Simulation summary

| Compound | System | Functional | Remark | Result |
|---|---|---|---|---|
| amorphous SiO2 with a surface OH concentration of 4.1 × 10¹⁴ cm⁻² | etch step (*O)3SiF + CH3F(g) → (*O)2SiF2 + *OCH3 (CH3F breaking the Si-O back bond), at the Si atom initially bonded to one F (1.58 Å) and three O (1.60, 1.61, 1.63 Å), 1.63 Å bond cleaved, 1.45 nm² surface cell | HSE06-D3(BJ)//r²SCAN+rVV10 with a CCSD(T) cluster correction | not checked against measurements; one patch of a glass that a learned potential made; one site of one small amorphous model; the reference surface relaxed to a lower form; the surface is metastable, as it has a lower form | adsorption energy before reaction (negative if bound) -0.37 eV; reaction energy (from the separated reactants to the product) -1.46 eV |
| Ge(100)-(2×1) surface with every surface dimer terminated by one Cl per atom | etch step Cl2(g) → Cl (on its neighbour Ge) + Cl (on the site's own Ge), with the surface's Ge-Ge (the named bond) parted (the first reaction of Cl2 near the Ge-Ge back bond of (*Ge)2GeCl2; once the site has reacted with 1 Cl2), 1.28 nm^2 surface supercell | rev-vdW-DF2//r²SCAN+rVV10 | not checked against measurements; includes the strain of a crowded layer | adsorption energy before reaction (negative if bound) -0.19 eV; reaction energy (from the separated reactants to the product) -2.01 eV |
| H/Si(110) at a coverage of one H on every top-layer Si atom | etch step H2O2(g) → H2O (near the surface, with no covalent bond to it) + O (on the site's own Si and its neighbour Si), with the surface's Si-Si (the named bond) parted (the first reaction of H2O2 near the Si-Si chain bond of (*Si)(*SiH)SiF2; once the site has reacted with 1 HF), supercell cross-section 1.25 nm² | rev-vdW-DF2//r²SCAN+rVV10 | not checked against measurements | adsorption energy before reaction (negative if bound) -0.31 eV; reaction energy (from the separated reactants to the product) -5.22 eV |
| β-Si3N4(0001) with NH2 and NH coverages of 6.0 and 6.0 nm⁻² | etch step (*N)2(*NH)SiCl + HF(g) → (*N)2SiClF···*NH2 (HF adding across the Si-N back bond (to *NH)), supercell cross-section 1.50 nm² | rev-vdW-DF2//r²SCAN+rVV10 | not checked against measurements | adsorption energy before reaction (negative if bound) -0.71 eV; reaction energy (from the separated reactants to the product) 0.22 eV; reaction energy (from the separated reactants to the product, at the best site found) 0.17 eV |